Calculated properties

Task: estimate the r2SCAN+rVV10 result for a shorted capacitor of polar (Pca21) HfO2 (111) between Ru(0001) electrodes (6 cation planes thick, hcp Ru strained to fit the film, abrupt single-domain model, polarization counted from cubic fluorite, polarized from bottom to top, with one O vacancy just under cation plane 3 from the bottom (by its place in the cubic fluorite), on a site that is fourfold in the bulk, one per 45 Å², neutral cell, planes counted from the interface that the polarization points away from) (remark: not checked against measurements).
Answer: avg. cation Bader charge, cation plane no. 1 2.57 e, avg. cation Bader charge, cation plane no. 2 2.62 e, avg. cation Bader charge, cation plane no. 3 2.41 e, avg. cation Bader charge, cation plane no. 4 2.66 e, avg. cation Bader charge, cation plane no. 5 2.66 e and avg. cation Bader charge, cation plane no. 6 2.51 e

Task: estimate the r2SCAN on HSE06 geometries result for a pair made of a La substitutional on Hf and a Si substitutional on Hf in ZrHfO4 (Pc, #7) (polar orthorhombic phase, Hf and Zr in alternate (001) planes, charge 0, spin 1/2, about C1 symmetry, nucleus: O with 2 Hf at 2.07 to 2.12 Å and 1 Zr at 2.14 Å, 2.55 Å from the atom with the most spin) (remark: a lower, rearranged state exists; in a test radical the isotropic part was over 25% off the all-electron value).
Answer: ¹⁷O hyperfine coupling (Axx + Ayy + Azz)/3 -13.0 MHz and ¹⁷O dipolar hyperfine coupling T (A∥ = a_iso + 2T) -11.3 MHz

Task: estimate the r2SCAN meta-GGA result for AlTi (P4/mmm, #123) (L1₀, constant hydrostatic pressure of −2 GPa, tensile loading along [001], remaining stress components relaxed, stress and strain relative to the hydrostatically stretched reference).
Answer: stiffness of the softest long-wavelength acoustic mode at a tensile strain of 2.5% 34.7 GPa

Task: estimate the harmonic transition-state theory on rev-vdW-DF2 result for the Si2H6* → SiH3SiH2* + H* step on Si-terminated Mo3Si(110) at a CO precoverage of 3.0 nm⁻² (simulation cell of 1.35 nm² in the surface plane) (remark: this method missed its lab check on clean surfaces' barriers; an adsorbate has partly split; the saddle has no imaginary mode on a rigid slab).
Answer: log10 of the forward rate coefficient in s⁻¹ at 200 °C 12.2, log10 of the forward rate coefficient in s⁻¹ at 300 °C 12.2, log10 of the forward rate coefficient in s⁻¹ at 400 °C 12.3 and common logarithm of the rate constant of the back reaction in s⁻¹ per site, at 300 °C and unit coverages 9.0

Task: estimate the HSEsol result for a pair made of a Cu substitutional on Ga and a Ga antisite on the As site in GaAs (lowest-energy configuration for each charge state) (remark: the spin is unsure).
Answer: lowest principal elastic dipole moment at charge 0 (positive sign: defect expands the lattice) -6.7 eV, middle principal value of the elastic dipole tensor Pij at q = 0 (positive = expands the crystal) 1.1 eV and elastic dipole tensor, max. principal value (q = 0, > 0 for expansion) 8.2 eV

Task: estimate the r2SCAN+rVV10//rev-vdW-DF2 result for dissociation of adsorbed C2H2 into CHC* and H* on Al-terminated NiAl(100) (remark: not checked against measurements).
Answer: reaction energy relative to isolated adsorbed species, without coadsorbate interactions 0.42 eV

Task: estimate the r2SCAN+rVV10 result for a bilayer of GaSe-type Ga2SSe (S-Ga-Ga-Se from the bottom) in AbbA AccA stacking (registry given bottom first, anions in caps) (remark: not checked against measurements).
Answer: relative stacking energy (reference: AbbA BaaB) 64.54 meV per unit cell, vertical distance between the nearest atomic planes of adjacent layers 3.892 Å and electrostatic potential of the top vacuum region relative to the bottom one 450.1 mV

Q: What does a mean-field microkinetic model on rev-vdW-DF2 (worse than guessing on published processes) give for thermal ALD of TiSi on Si-terminated TiSi(210) (axes b < c < a) from Ti(N(CH3)2)4, then SiH3N(CH3)2 (doses: 10 Pa for 2 s then 100 Pa for 10 s, with 5 s purges) (remark: this model missed its lab check; growth from the precursor alone may be false; the model has no sink for the precursor's carbon, so any that stays limits growth; saturation is unsure, as dense layers rebuild the surface; no growth of TiSi, with solid C favoured; that may be false, as this functional puts deposition too far uphill; the precursor alone deposits more if its residues can form a compound)?
A: The net per-cycle Si growth at 300 °C is 0.00 atoms/nm² and the net per-cycle Ti growth at 300 °C is 0.00 atoms/nm².

Q: What does rev-vdW-DF2 give for the reaction Rh(MeCp)(chd)* → Rh(chd)* + (MeCp)* on Rh(111) precovered with 7.6 CO per nm² (1.57 nm² cell, chd: 1,3-cyclohexadiene) (remark: this method missed its lab check on clean surfaces' barriers; the saddle is mainly another motion than the bond's breaking)?
A: The reaction barrier measured from the adsorbed reactant is 0.37 eV.

Task: estimate the r2SCAN ΔSCF on r2SCAN+rVV10 geometries result for a C atom (in CO; bonded to O, and to Co of the surface; one of 2 alike) of the adsorbed product of the step Co(C5H5)(CO)* → Co(C5H5)* + CO* (earlier: CoCp(CO)2 dissociates at its bond to CO) on clean Co(0001) surface (coverage 1.19 × 10¹⁴ cm⁻²) (remark: not checked against measurements; the product may have lower forms).
Answer: C 1s binding energy plus the adsorbate-free surface's work function, minus the 1s binding energy of C bonded to O and Co in gas-phase CoCp(CO)2 -2.05 eV, initial-state part of the C 1s shift (relative to C bonded to O and Co in gaseous CoCp(CO)2, after adding the adsorbate-free surface's work function) 0.74 eV and final-state (screening) part of the C 1s shift (relative to C bonded to O and Co in gaseous CoCp(CO)2, after adding the adsorbate-free surface's work function) -2.79 eV

Q: What does r2SCAN meta-GGA give for an In atom (neighbours O at 2.04, 2.11, 2.31 and 2.39 Å; H at 1.78 Å; nearest metal In at 3.23 Å; 1.78 Å from the defect) at an O vacancy holding one H (charge +1; as H on metal; the missing O was bonded to 3 In; nearest metals In at 2.1 Å, In at 2.3 Å, In at 2.4 Å, Zn at 3.1 Å and In at 3.8 Å) in amorphous In-Zn oxide (In:Zn = 5:1) (remark: such values missed their lab check, which had only other elements; a learned potential made the glass; the sign means little, as η is near 1)?
A: The ¹¹⁵In nuclear quadrupole coupling constant (C_Q) is 331 MHz and the quadrupolar asymmetry parameter ηQ is 0.91.

Q: What does DD-PBE0 on HSE06 geometries give for a Ru substitutional on Al in corundum (Al2O3) (charge +2, spin 3/2, about C3 symmetry, nucleus: Al with 6 O at 1.82 to 2.05 Å, 3.6 Å from the atom with the most spin, mean of 3 alike) (remark: the isotropic part lacks core polarization)?
A: The ²⁷Al isotropic hyperfine coupling constant is 0.92 MHz and the ²⁷Al anisotropic hyperfine constant b (A∥ = a + 2b) is 0.64 MHz.

Q: What does LC-ωPBE-D3(BJ)/SMD//B3LYP-D4 give for Si–Si cleavage through NH3-assisted water attack on SiH(SiH3)F-SiH3 (a molecular model of silicon) in aqueous solution (extra explicit waters: 3, etchant: 1 M, mechanism: associative, path: alternative to the lowest found) (remark: this method missed its lab check)?
A: The ΔG‡(25 °C, largest rise from reactants or any earlier minimum) is 59.7 kJ mol⁻¹.

Q: What does DLPNO-CCSD(T)/CBS//B3LYP-D4 plus ωB97M-V/SMD solvation with no outer waters and a literature proton hydration energy give for aqueous dissociation ([Hf(H3SiO4)(OH)(H2O)5]^2+ = [Hf(H3SiO4)(OH)2(H2O)3]^+ + H2O + H^+) (ligand, in any protonation state: silicate) (remark: the same calculation in ωB97M-V/SMD missed its lab check; the method's mean absolute error on like measurements is 4.4 log units)?
A: The pK_a at 25 °C is -3.2.

Q: What does LDA on r2SCAN+rVV10 geometries give for a free-standing (-111) film of 6 cation layers cut from monoclinic (P21/c) ZrO2 (bare, doped with 1 La for Zr and 1 F for O per 44 Å² cell, dopants in the middle layers) (remark: not checked against measurements)?
A: The E_sol(La), hexagonal La2O3 and HF consumed, monoclinic ZrO2 and H2O released is -0.178 eV per La and the abs. change in face-to-face E_vac offset (doped vs. undoped) is 0.34 eV.

Q: What does r2SCAN+rVV10 give for a top Y atom (originally bonded to 8 F) carrying 3 Me2amd (the surface has 3 F fewer; Me2amd = N,N'-dimethylacetamidinate) on YF3 (010) (lateral cell area of 1.66 nm²) (remark: a state may be metastable)?
A: The q_Bader(Y) is 2.24 e, the net Bader charge of all ligands is -2.03 e, the outward displacement of the Y atom is 2.08 Å, the smallest bond length linking the yttrium atom to the surface is 2.20 Å and the number of surface bonds retained by the Y atom is 1.

Task: estimate the ωB97M-V/SMD//B3LYP-D4 result for the aqueous cleavage of the Si-O bond of SiF3-OTi(OH)3 (a cluster model of a silicate of Ti) by H3PO4 (3 further explicit waters, etchant at 1 mol/L, associative path) (remark: this method missed its lab check; includes the metal's uptake of water; the metal may hold too few waters; forms with a further bridge, which can be much lower, were left out).
Answer: ΔGRC relative to isolated reactants (T = 25 °C) -9.4 kJ mol⁻¹, Gibbs energy of activation Δ‡G for TS1 measured from the isolated reactants (formation of the Si-O bond, 25 °C) 8.4 kJ mol⁻¹, ΔG of the first intermediate (adduct) vs. separated reactants at 25 °C -14.6 kJ mol⁻¹, free energy at 25 °C of the second activated complex (2 hydrogen transfers) relative to the sum of the individual reactant free energies 23.7 kJ mol⁻¹, ΔG of the second intermediate vs. separated reactants (adduct, 25 °C) 8.1 kJ mol⁻¹ and Gibbs free energy of the product complex relative to the separated reactants at 25 °C 9.7 kJ mol⁻¹

Task: estimate the vdW-DF2 result for BCl3 adsorbed on bare RuO2(110) (coverage 0.85 per nm², intact) (remark: the same calculation in r2SCAN+rVV10 missed its lab check; at best metastable, as a reacted form is lower in r2SCAN+rVV10).
Answer: adsorption energy, defined as E(adsorbate/surface) − E(surface) − E(free adsorbate) -1.05 eV

Q: What does DD-r2SCAN + one-dimensional multiphonon theory with HSE06 coupling give for Li on Be's site in wurtzite BeO (P63mc) (net spin 1 μB at charge 0 and 0 μB at charge -1) (remark: from an extrapolated curve; near or past the s-wave limit, so it only shows fast capture; such values missed their lab check badly, and real capture can be far faster)?
A: The hole trapping cross-section at 300 K, direct multiphonon mechanism, trap charge -1 before capture is 9e-13 cm².

Task: estimate the DD-r2SCAN result for Fe on Y's site in cubic Y2O3 (Ia-3) (on the Y site with 6 O neighbours at a mean 2.28 Å, net spin 5 μB at charge 0 and 4 μB at charge -1).
Answer: E(0/-1) - E_VBM 4.13 eV and E_CBM - E(0/-1) 2.69 eV

Task: estimate the HSE06 hybrid DFT result for a vanadium substitutional on Y in Al3YN4 (Cm, #8) (alloy with ordered site occupancies) (remark: this method missed its lab check).
Answer: highest stable charge state 2 e and minimum stable charge state 0.00 e

Task: estimate the r2SCAN meta-GGA result for a pair made of a Sb substitutional on Si and a missing Si atom in zinc-blende SiGe (atomically ordered alloy, net magnetization 1 μB/cell (q = 0), 2 μB/cell (q = -1)) (remark: the same atoms are lower as another defect; the spin is unsure; such energies were too low in their lab check).
Answer: Eem^vert (e⁻ capture, initial q = 0) 0.39 eV, vertical photoionisation energy for electron release from charge state -1 0.49 eV, vertical emission energy for radiative hole capture at charge state -1 0.28 eV and vertical absorption energy for exciting a valence band electron to the defect at charge 0 0.38 eV

Task: estimate the r2SCAN on r2SCAN+rVV10 geometries result for the reaction Si-O + CH3OH → Si-OCH3 + H-O of one molecule with one Si-O bond in non-crystalline Si2N2O (bond with min. ETS among those tested) (remark: barely checked against measurements; a learned potential made the glass; probably about 0.2 eV too low, to judge by coupled cluster on molecules; the attacked bond doesn't fully break).
Answer: activation energy relative to the molecule's lowest-energy state next to the bond 0.58 eV

Task: estimate the ωB97M-V/SMD//B3LYP-D4 with no outer waters result for the aqueous conversion of [Ba(C2HO4)(H2O)7]⁺ (tricapped trigonal prismatic, singlet, ligand bound by 2 carboxyl O, protonated at carboxyl O) to [Ba(C2HO4)(H2O)8]⁺ (tricapped trigonal prismatic, singlet, ligand bound by 1 carboxyl O, protonated at carboxyl O) (balanced by liquid water; ligand, in any protonation state: oxalate) (remark: not checked against measurements).
Answer: ΔG° at 25 °C 20.4 kJ mol⁻¹

Task: estimate the rev-vdW-DF2 result for an adsorbed O atom on ZrSi2(021) with Si termination (axes c < a < b, the most weakly bound atom of an adsorbed layer of 4.9 O atoms/nm² (3 per cell), with the others left on the surface, most stable site).
Answer: O height above the topmost atoms of the clean surface 0.57 Å, O–Si nearest-neighbour distance 1.64 Å, O–Zr nearest-neighbour distance 2.06 Å, distance from O to its nearest O neighbor in the adlayer 2.80 Å and atoms-in-molecules (AIM) charge of oxygen -1.36 e

Q: What does PBEsol (partly with r2SCAN force constants) + T-matrix and Boltzmann transport give for a Ru substitutional on Ga in GaP (1×10²⁰ cm⁻³ of defects in the +1 charge state, neglecting phonon-carrier scattering) (remark: the same calculation in r2SCAN missed its lab check on dopants that give free carriers; from a small supercell, whose images affect the defect strongly)?
A: The mean phonon-defect scattering rate at 0.5 THz (mass perturbation only) is 0.0023 ns⁻¹, the mean phonon-defect scattering rate at 1 THz (mass perturbation only) is 0.046 ns⁻¹, the mean phonon-defect scattering rate at 1.5 THz (mass perturbation only) is 0.36 ns⁻¹, the mean phonon-defect scattering rate at 2 THz (mass perturbation only) is 2.9 ns⁻¹ and the mean phonon-defect scattering rate at 3 THz (mass perturbation only) is 14 ns⁻¹.

Q: What does HSE06 hybrid DFT give for the Co interstitial in AlGa3P4 (P-43m, #215) (alloy with ordered site occupancies) (remark: a lower state may be missing; this method missed its lab check)?
A: The highest stable charge state is 1 e and the minimum stable charge state is 0.00 e.

Q: What does HSE06 hybrid DFT give for a pair made of a Fe substitutional on Ga and a Mg substitutional on Ga in beta-Ga2O3 (charge +1, spin 3/2, on the Ga site with 6 O at a mean 2.00 Å and the Ga site with 6 O at a mean 2.00 Å, about C1 symmetry, nucleus: Fe with 6 O at 1.75 to 1.98 Å, part of the defect and with the most spin) (remark: transition-metal guests' couplings missed their lab check; the ground state is unsure; the orbital term is left out, and may be large)?
A: The isotropic ⁵⁷Fe hyperfine coupling constant A_iso is -14.5 MHz and the anisotropic ⁵⁷Fe hyperfine coupling constant b (A∥ = a + 2b) is 0.45 MHz.

Q: What does RPBE on r2SCAN geometries give for Ga impurity in Hf (P63/mmc, #194) (remark: the same calculation in r2SCAN missed its lab check on differences between solutes)?
A: The activation energy for vacancy-mediated diffusion at equilibrium, referenced to the most stable site is 3.02 eV.

Q: What does r2SCAN meta-GGA give for crystalline InGaZnO4 (R3m) at a substitutional Ce doping level of 1.4×10²¹/cm³ (Zn-site fraction 11.1%) (periodically doped crystal, Ga and Zn segregated by layer, neutral dopants, cell held at the pristine r2SCAN size and shape, no spin-orbit interaction) (remark: not checked against measurements)?
A: The total magnetic moment per dopant is 0.90 μB, the Ce magnetic moment is 0.81 μB and the moment carried by the atoms neighbouring cerium is -0.03 μB.

Q: What does r2SCAN+rVV10 give for a Pca2_1 HfO2 (001) slab in vacuum (6 cation layers) (c as the polar axis, each termination takes up 2 HF per cell of area 26 Å², terminations named for their as-cleaved polarity) (remark: not checked against measurements; the film left that phase as it relaxed, and what it became depends on the search; sensitive to the arrangement of H)?
A: The electron potential energy in vacuum outside the positive polar surface minus that outside the negative one is 0.00 eV.

Task: estimate the r2SCAN+rVV10 result for the reaction O-VOCl2* + H2O + H2O → O-VOCl(OH)* + HCl + H2O (co-reactant's ligand exchange; following O-H* + VOCl3 → O-VOCl2* + HCl; the grafted V is bonded to one O of the surface) on α-cristobalite SiO2(101) with 4.9 single silanols per nm² (1.63 nm² cell).
Answer: net charge of the reacting V atom from Bader analysis of the transition state 2.22 e and net charge of the reacting Cl atom from Bader analysis of the transition state -0.54 e